Relaxed structures from a DFT study of CH3CH(CH3)OH adsorbed on Ir(111) precovered with 2.9 PF3 per nm²

They can include metastable forms and reference structures, such as a clean host or a free molecule. Learned potentials proposed many of the starting structures, and made any amorphous part.

A slab (C3F9H8Ir96OP3), relaxed in rev-vdW-DF2 with the first 64 atoms held:
120
Lattice="10.9144 0 0 -5.4572 9.4522 0 0 0 30" pbc="T T F"
Ir 1.364 0.788 6
Ir 4.093 0.788 6
Ir 6.822 0.788 6
Ir 9.55 0.788 6
Ir 0 3.151 6
Ir 2.729 3.151 6
Ir 5.457 3.151 6
Ir 8.186 3.151 6
Ir -1.364 5.514 6
Ir 1.364 5.514 6
Ir 4.093 5.514 6
Ir 6.822 5.514 6
Ir -2.729 7.877 6
Ir 0 7.877 6
Ir 2.729 7.877 6
Ir 5.457 7.877 6
Ir 0 0 8.228
Ir 2.729 0 8.228
Ir 5.457 0 8.228
Ir 8.186 0 8.228
Ir -1.364 2.363 8.228
Ir 1.364 2.363 8.228
Ir 4.093 2.363 8.228
Ir 6.822 2.363 8.228
Ir -2.729 4.726 8.228
Ir 0 4.726 8.228
Ir 2.729 4.726 8.228
Ir 5.457 4.726 8.228
Ir -4.093 7.089 8.228
Ir -1.364 7.089 8.228
Ir 1.364 7.089 8.228
Ir 4.093 7.089 8.228
Ir 0 1.575 10.456
Ir 2.729 1.575 10.456
Ir 5.457 1.575 10.456
Ir 8.186 1.575 10.456
Ir -1.364 3.938 10.456
Ir 1.364 3.938 10.456
Ir 4.093 3.938 10.456
Ir 6.822 3.938 10.456
Ir -2.729 6.301 10.456
Ir 0 6.301 10.456
Ir 2.729 6.301 10.456
Ir 5.457 6.301 10.456
Ir -4.093 8.665 10.456
Ir -1.364 8.665 10.456
Ir 1.364 8.665 10.456
Ir 4.093 8.665 10.456
Ir 1.364 0.788 12.684
Ir 4.093 0.788 12.684
Ir 6.822 0.788 12.684
Ir 9.55 0.788 12.684
Ir 0 3.151 12.684
Ir 2.729 3.151 12.684
Ir 5.457 3.151 12.684
Ir 8.186 3.151 12.684
Ir -1.364 5.514 12.684
Ir 1.364 5.514 12.684
Ir 4.093 5.514 12.684
Ir 6.822 5.514 12.684
Ir -2.729 7.877 12.684
Ir 0 7.877 12.684
Ir 2.729 7.877 12.684
Ir 5.457 7.877 12.684
Ir 0.007 0.009 14.912
Ir -1.351 2.354 14.906
Ir 1.36 2.353 14.914
Ir 4.091 2.359 14.896
Ir 6.826 2.357 14.904
Ir 0.01 4.725 14.889
Ir 2.732 4.737 14.909
Ir 5.465 4.719 14.913
Ir 8.186 4.719 14.913
Ir -4.09 7.094 14.895
Ir -1.355 7.101 14.908
Ir 1.373 7.084 14.906
Ir 4.086 7.082 14.907
Ir -2.719 9.448 14.908
Ir -0.007 9.435 14.904
Ir 2.734 9.44 14.884
Ir 2.756 1.59 17.071
Ir 5.467 1.576 17.061
Ir 8.185 1.551 17.061
Ir 1.371 3.936 17.065
Ir 4.106 3.915 17.073
Ir 6.833 3.94 17.139
Ir -1.348 3.952 17.062
Ir -2.722 6.291 17.062
Ir 0.001 6.271 17.067
Ir 5.484 6.304 17.066
Ir -4.093 8.637 17.067
Ir 1.388 8.679 17.065
Ir 4.096 8.663 17.063
Ir 0.005 1.573 17.301
Ir 2.738 6.298 17.306
Ir -1.355 8.659 17.304
H 6.751 2.679 19.383
O 6.973 3.636 19.361
P -0.033 1.593 19.452
P 2.722 6.359 19.451
P -1.379 8.658 19.451
H 5.169 4.556 19.832
H 6.997 6.244 19.809
F 10.767 0.237 20.243
F 1.176 2.21 20.25
F -1.186 2.363 20.206
F 3.987 6.895 20.228
F 1.651 7.226 20.215
F -1.189 7.308 20.239
F -2.66 9.155 20.226
F 5.136 0.066 20.25
C 6.123 4.341 20.344
F 2.531 5.027 20.274
C 6.849 5.617 20.703
H -3.083 5.389 21.14
H 5.374 2.49 21.202
H 6.258 6.197 21.426
C 5.887 3.412 21.518
H 6.838 3.146 22.004
H 5.246 3.912 22.258

A slab (C3F9H8Ir96OP3), relaxed in rev-vdW-DF2 with the first 64 atoms held:
120
Lattice="10.9144 0 0 -5.4572 9.4522 0 0 0 30" pbc="T T F"
Ir 1.364 0.788 6
Ir 4.093 0.788 6
Ir 6.822 0.788 6
Ir 9.55 0.788 6
Ir 0 3.151 6
Ir 2.729 3.151 6
Ir 5.457 3.151 6
Ir 8.186 3.151 6
Ir -1.364 5.514 6
Ir 1.364 5.514 6
Ir 4.093 5.514 6
Ir 6.822 5.514 6
Ir -2.729 7.877 6
Ir 0 7.877 6
Ir 2.729 7.877 6
Ir 5.457 7.877 6
Ir 0 0 8.228
Ir 2.729 0 8.228
Ir 5.457 0 8.228
Ir 8.186 0 8.228
Ir -1.364 2.363 8.228
Ir 1.364 2.363 8.228
Ir 4.093 2.363 8.228
Ir 6.822 2.363 8.228
Ir -2.729 4.726 8.228
Ir 0 4.726 8.228
Ir 2.729 4.726 8.228
Ir 5.457 4.726 8.228
Ir -4.093 7.089 8.228
Ir -1.364 7.089 8.228
Ir 1.364 7.089 8.228
Ir 4.093 7.089 8.228
Ir 0 1.575 10.456
Ir 2.729 1.575 10.456
Ir 5.457 1.575 10.456
Ir 8.186 1.575 10.456
Ir -1.364 3.938 10.456
Ir 1.364 3.938 10.456
Ir 4.093 3.938 10.456
Ir 6.822 3.938 10.456
Ir -2.729 6.301 10.456
Ir 0 6.301 10.456
Ir 2.729 6.301 10.456
Ir 5.457 6.301 10.456
Ir -4.093 8.665 10.456
Ir -1.364 8.665 10.456
Ir 1.364 8.665 10.456
Ir 4.093 8.665 10.456
Ir 1.364 0.788 12.684
Ir 4.093 0.788 12.684
Ir 6.822 0.788 12.684
Ir 9.55 0.788 12.684
Ir 0 3.151 12.684
Ir 2.729 3.151 12.684
Ir 5.457 3.151 12.684
Ir 8.186 3.151 12.684
Ir -1.364 5.514 12.684
Ir 1.364 5.514 12.684
Ir 4.093 5.514 12.684
Ir 6.822 5.514 12.684
Ir -2.729 7.877 12.684
Ir 0 7.877 12.684
Ir 2.729 7.877 12.684
Ir 5.457 7.877 12.684
Ir 0.006 0.008 14.912
Ir -1.35 2.354 14.906
Ir 1.359 2.353 14.914
Ir 4.092 2.358 14.897
Ir 6.827 2.359 14.907
Ir -2.726 4.722 14.908
Ir 0.01 4.725 14.887
Ir 2.732 4.736 14.908
Ir 5.466 4.72 14.915
Ir -4.091 7.093 14.896
Ir -1.355 7.104 14.907
Ir 1.373 7.085 14.903
Ir 4.084 7.078 14.913
Ir -2.721 9.448 14.907
Ir -0.006 9.438 14.904
Ir 2.735 9.439 14.881
Ir 2.753 1.593 17.068
Ir 5.47 1.577 17.064
Ir 8.184 1.551 17.058
Ir 1.369 3.937 17.065
Ir 4.109 3.915 17.072
Ir 6.834 3.94 17.136
Ir -1.346 3.951 17.062
Ir -2.722 6.293 17.059
Ir -0.007 6.275 17.061
Ir 5.481 6.305 17.075
Ir -4.09 8.635 17.069
Ir 1.392 8.679 17.066
Ir 4.097 8.661 17.064
Ir 0.004 1.572 17.305
Ir 2.732 6.295 17.311
Ir -1.355 8.664 17.305
O 7.103 3.764 19.349
H 7.327 2.81 19.409
P -0.036 1.558 19.453
P 2.562 6.308 19.45
P -1.348 8.743 19.451
H 5.075 3.872 19.808
H 6.068 6.163 19.792
F 1.15 6.469 20.134
F 0.215 0.216 20.237
F 3.178 0.316 20.206
F 9.555 1.982 20.217
F -0.016 9.105 20.22
F 0.957 2.473 20.263
C 6.032 4.061 20.325
F 3.022 5.052 20.29
F 3.321 7.406 20.29
F -1.733 7.465 20.287
C 6.177 5.523 20.686
H 7.168 5.712 21.124
H 6.112 2.066 21.181
H 5.403 5.812 21.409
C 6.187 3.117 21.501
H 7.154 3.272 22.003
H 5.383 3.302 22.227

A slab (C3F9H8Ir96OP3), relaxed in rev-vdW-DF2 with the first 64 atoms held:
120
Lattice="10.9144 0 0 -5.4572 9.4522 0 0 0 30" pbc="T T F"
Ir 1.364 0.788 6
Ir 4.093 0.788 6
Ir 6.822 0.788 6
Ir 9.55 0.788 6
Ir 0 3.151 6
Ir 2.729 3.151 6
Ir 5.457 3.151 6
Ir 8.186 3.151 6
Ir -1.364 5.514 6
Ir 1.364 5.514 6
Ir 4.093 5.514 6
Ir 6.822 5.514 6
Ir -2.729 7.877 6
Ir 0 7.877 6
Ir 2.729 7.877 6
Ir 5.457 7.877 6
Ir 0 0 8.228
Ir 2.729 0 8.228
Ir 5.457 0 8.228
Ir 8.186 0 8.228
Ir -1.364 2.363 8.228
Ir 1.364 2.363 8.228
Ir 4.093 2.363 8.228
Ir 6.822 2.363 8.228
Ir -2.729 4.726 8.228
Ir 0 4.726 8.228
Ir 2.729 4.726 8.228
Ir 5.457 4.726 8.228
Ir -4.093 7.089 8.228
Ir -1.364 7.089 8.228
Ir 1.364 7.089 8.228
Ir 4.093 7.089 8.228
Ir 0 1.575 10.456
Ir 2.729 1.575 10.456
Ir 5.457 1.575 10.456
Ir 8.186 1.575 10.456
Ir -1.364 3.938 10.456
Ir 1.364 3.938 10.456
Ir 4.093 3.938 10.456
Ir 6.822 3.938 10.456
Ir -2.729 6.301 10.456
Ir 0 6.301 10.456
Ir 2.729 6.301 10.456
Ir 5.457 6.301 10.456
Ir -4.093 8.665 10.456
Ir -1.364 8.665 10.456
Ir 1.364 8.665 10.456
Ir 4.093 8.665 10.456
Ir 1.364 0.788 12.684
Ir 4.093 0.788 12.684
Ir 6.822 0.788 12.684
Ir 9.55 0.788 12.684
Ir 0 3.151 12.684
Ir 2.729 3.151 12.684
Ir 5.457 3.151 12.684
Ir 8.186 3.151 12.684
Ir -1.364 5.514 12.684
Ir 1.364 5.514 12.684
Ir 4.093 5.514 12.684
Ir 6.822 5.514 12.684
Ir -2.729 7.877 12.684
Ir 0 7.877 12.684
Ir 2.729 7.877 12.684
Ir 5.457 7.877 12.684
Ir 2.73 0.009 14.914
Ir -1.352 2.36 14.893
Ir 1.375 2.352 14.91
Ir 4.083 2.352 14.912
Ir 6.822 2.36 14.912
Ir -2.724 4.723 14.905
Ir 0.009 4.736 14.905
Ir 2.735 4.726 14.888
Ir 5.468 4.714 14.918
Ir -4.085 7.096 14.891
Ir -1.348 7.083 14.906
Ir 1.362 7.08 14.91
Ir 4.093 7.102 14.91
Ir 0.005 9.446 14.885
Ir 2.739 9.434 14.899
Ir 5.452 9.443 14.909
Ir -0.008 1.587 17.065
Ir 5.483 1.559 17.069
Ir 8.199 1.577 17.063
Ir -1.353 3.918 17.057
Ir 1.385 3.935 17.067
Ir 4.1 3.948 17.074
Ir 6.837 3.942 17.139
Ir -2.73 6.306 17.066
Ir 2.755 6.276 17.062
Ir 5.479 6.289 17.066
Ir -4.076 8.639 17.065
Ir -1.344 8.66 17.065
Ir 1.353 8.674 17.065
Ir 2.742 1.57 17.294
Ir 0.015 6.292 17.3
Ir 4.101 8.66 17.302
P 2.721 1.545 19.441
O 7.039 3.713 19.39
P 0.043 6.246 19.447
P 4.014 8.709 19.446
H 6.791 2.766 19.458
H 7.019 6.358 19.644
H 5.269 4.593 20.074
F 2.523 0.19 20.218
F 4.003 2.035 20.231
F 1.667 2.405 20.234
F -0.536 4.994 20.211
F 1.417 6.332 20.216
F 2.705 9.21 20.176
F 10.494 0.141 20.257
F -0.718 7.359 20.265
F 4.203 7.377 20.27
C 6.307 4.464 20.434
C 6.994 5.801 20.595
H -2.891 5.661 20.951
H 6.446 6.412 21.326
H 5.908 2.639 21.562
C 6.348 3.636 21.706
H 7.386 3.522 22.053
H 5.771 4.143 22.493

A slab (C3F9H8Ir96OP3), relaxed in rev-vdW-DF2 with the first 64 atoms held:
120
Lattice="10.9144 0 0 -5.4572 9.4522 0 0 0 30" pbc="T T F"
Ir 1.364 0.788 6
Ir 4.093 0.788 6
Ir 6.822 0.788 6
Ir 9.55 0.788 6
Ir 0 3.151 6
Ir 2.729 3.151 6
Ir 5.457 3.151 6
Ir 8.186 3.151 6
Ir -1.364 5.514 6
Ir 1.364 5.514 6
Ir 4.093 5.514 6
Ir 6.822 5.514 6
Ir -2.729 7.877 6
Ir 0 7.877 6
Ir 2.729 7.877 6
Ir 5.457 7.877 6
Ir 0 0 8.228
Ir 2.729 0 8.228
Ir 5.457 0 8.228
Ir 8.186 0 8.228
Ir -1.364 2.363 8.228
Ir 1.364 2.363 8.228
Ir 4.093 2.363 8.228
Ir 6.822 2.363 8.228
Ir -2.729 4.726 8.228
Ir 0 4.726 8.228
Ir 2.729 4.726 8.228
Ir 5.457 4.726 8.228
Ir -4.093 7.089 8.228
Ir -1.364 7.089 8.228
Ir 1.364 7.089 8.228
Ir 4.093 7.089 8.228
Ir 0 1.575 10.456
Ir 2.729 1.575 10.456
Ir 5.457 1.575 10.456
Ir 8.186 1.575 10.456
Ir -1.364 3.938 10.456
Ir 1.364 3.938 10.456
Ir 4.093 3.938 10.456
Ir 6.822 3.938 10.456
Ir -2.729 6.301 10.456
Ir 0 6.301 10.456
Ir 2.729 6.301 10.456
Ir 5.457 6.301 10.456
Ir -4.093 8.665 10.456
Ir -1.364 8.665 10.456
Ir 1.364 8.665 10.456
Ir 4.093 8.665 10.456
Ir 1.364 0.788 12.684
Ir 4.093 0.788 12.684
Ir 6.822 0.788 12.684
Ir 9.55 0.788 12.684
Ir 0 3.151 12.684
Ir 2.729 3.151 12.684
Ir 5.457 3.151 12.684
Ir 8.186 3.151 12.684
Ir -1.364 5.514 12.684
Ir 1.364 5.514 12.684
Ir 4.093 5.514 12.684
Ir 6.822 5.514 12.684
Ir -2.729 7.877 12.684
Ir 0 7.877 12.684
Ir 2.729 7.877 12.684
Ir 5.457 7.877 12.684
Ir 0.006 0.003 14.883
Ir 2.738 0.009 14.908
Ir 8.186 0.009 14.905
Ir 1.374 2.358 14.914
Ir 4.089 2.35 14.908
Ir 6.834 2.352 14.913
Ir 9.548 2.358 14.916
Ir -2.718 4.719 14.888
Ir 0.004 4.731 14.916
Ir 2.729 4.719 14.883
Ir 5.462 4.724 14.917
Ir -4.09 7.087 14.914
Ir -1.348 7.085 14.911
Ir 1.356 7.084 14.906
Ir 4.092 7.088 14.908
Ir 0.005 9.45 14.883
Ir 0.015 1.558 17.067
Ir 5.471 1.562 17.068
Ir -1.365 3.942 17.072
Ir 1.388 3.931 17.068
Ir 4.098 3.944 17.066
Ir 6.836 3.937 17.073
Ir -2.723 6.292 17.066
Ir 2.749 6.288 17.063
Ir 5.471 6.295 17.133
Ir -4.094 8.661 17.067
Ir -1.343 8.655 17.067
Ir 1.368 8.665 17.067
Ir 4.117 8.651 17.056
Ir 2.746 1.565 17.312
Ir 8.202 1.563 17.312
Ir 0.018 6.293 17.317
O 5.272 6.432 19.348
P 8.259 1.47 19.455
P 2.749 1.563 19.456
P 0.101 6.303 19.46
H 4.594 5.763 19.58
H -3.633 6.609 19.653
H 6.667 4.22 19.877
F 8.895 0.22 20.176
F 3.348 0.33 20.239
F 1.387 1.658 20.246
F 3.519 2.696 20.245
F 1.059 5.3 20.216
F 0.535 7.611 20.225
F 6.913 1.514 20.276
F 9.031 2.584 20.264
F -1.2 6.001 20.304
C 6.418 6.324 20.279
C 6.557 4.892 20.744
H 6.062 8.345 20.96
H 5.675 4.575 21.326
H 7.448 4.779 21.379
C 6.213 7.342 21.383
H 5.338 7.085 21.999
H -3.813 7.366 22.032

A slab (F9Ir96P3), relaxed in rev-vdW-DF2 with the first 64 atoms held:
108
Lattice="10.9144 0 0 -5.4572 9.4522 0 0 0 30" pbc="T T F"
Ir 1.364 0.788 6
Ir 4.093 0.788 6
Ir 6.822 0.788 6
Ir 9.55 0.788 6
Ir 0 3.151 6
Ir 2.729 3.151 6
Ir 5.457 3.151 6
Ir 8.186 3.151 6
Ir -1.364 5.514 6
Ir 1.364 5.514 6
Ir 4.093 5.514 6
Ir 6.822 5.514 6
Ir -2.729 7.877 6
Ir 0 7.877 6
Ir 2.729 7.877 6
Ir 5.457 7.877 6
Ir 0 0 8.228
Ir 2.729 0 8.228
Ir 5.457 0 8.228
Ir 8.186 0 8.228
Ir -1.364 2.363 8.228
Ir 1.364 2.363 8.228
Ir 4.093 2.363 8.228
Ir 6.822 2.363 8.228
Ir -2.729 4.726 8.228
Ir 0 4.726 8.228
Ir 2.729 4.726 8.228
Ir 5.457 4.726 8.228
Ir -4.093 7.089 8.228
Ir -1.364 7.089 8.228
Ir 1.364 7.089 8.228
Ir 4.093 7.089 8.228
Ir 0 1.575 10.456
Ir 2.729 1.575 10.456
Ir 5.457 1.575 10.456
Ir 8.186 1.575 10.456
Ir -1.364 3.938 10.456
Ir 1.364 3.938 10.456
Ir 4.093 3.938 10.456
Ir 6.822 3.938 10.456
Ir -2.729 6.301 10.456
Ir 0 6.301 10.456
Ir 2.729 6.301 10.456
Ir 5.457 6.301 10.456
Ir -4.093 8.665 10.456
Ir -1.364 8.665 10.456
Ir 1.364 8.665 10.456
Ir 4.093 8.665 10.456
Ir 1.364 0.788 12.684
Ir 4.093 0.788 12.684
Ir 6.822 0.788 12.684
Ir 9.55 0.788 12.684
Ir 0 3.151 12.684
Ir 2.729 3.151 12.684
Ir 5.457 3.151 12.684
Ir 8.186 3.151 12.684
Ir -1.364 5.514 12.684
Ir 1.364 5.514 12.684
Ir 4.093 5.514 12.684
Ir 6.822 5.514 12.684
Ir -2.729 7.877 12.684
Ir 0 7.877 12.684
Ir 2.729 7.877 12.684
Ir 5.457 7.877 12.684
Ir 0.005 0.005 14.887
Ir 2.736 0.011 14.914
Ir 8.188 0.009 14.912
Ir 1.373 2.358 14.916
Ir 4.087 2.35 14.914
Ir 6.832 2.352 14.912
Ir 9.548 2.357 14.916
Ir -2.715 4.718 14.888
Ir 0.004 4.731 14.916
Ir 2.726 4.719 14.887
Ir 5.461 4.713 14.896
Ir -4.079 7.093 14.896
Ir -1.349 7.086 14.912
Ir 1.358 7.083 14.913
Ir 4.088 7.092 14.899
Ir 0.006 9.448 14.886
Ir 0.012 1.558 17.068
Ir 5.47 1.562 17.069
Ir -1.365 3.942 17.067
Ir 1.388 3.931 17.068
Ir 4.109 3.955 17.069
Ir 6.825 3.952 17.073
Ir -2.741 6.292 17.068
Ir 2.767 6.292 17.073
Ir 5.473 6.292 17.075
Ir -4.099 8.644 17.074
Ir 4.121 8.634 17.069
Ir -1.343 8.655 17.069
Ir 1.369 8.665 17.071
Ir 2.743 1.565 17.303
Ir 8.199 1.568 17.303
Ir 0.016 6.293 17.304
P 2.742 1.565 19.458
P 8.202 1.569 19.458
P 0.022 6.288 19.458
F 3.413 0.367 20.224
F 8.862 0.37 20.227
F 1.371 1.58 20.227
F 6.831 1.599 20.227
F 3.442 2.741 20.227
F 8.912 2.744 20.224
F 0.682 5.082 20.221
F -1.343 6.32 20.232
F 0.741 7.457 20.225
